compound; case; method; remark; Bader charge on Ru in the ground state [e]; Ru Bader charge (core-hole state, incl. hole charge) [e]
Ru(0001)-p(2×2)-O (θ = 1/4, hcp sites); "surface Ru atom (bonded to O and 9 Ru, and to 2 C of the adsorbate; 0.9 Å below the adsorbate-free surface's top heavy atom) beside the adsorbed product of the step Ru(dmbd)(CO)3 → Ru(dmbd)(CO)2* + CO* (dmbd = 2,3-dimethylbutadiene), 0.99 nm⁻² coverage"; r²SCAN on r²SCAN+rVV10 geometries; the product may have lower forms; 0.39; 0.06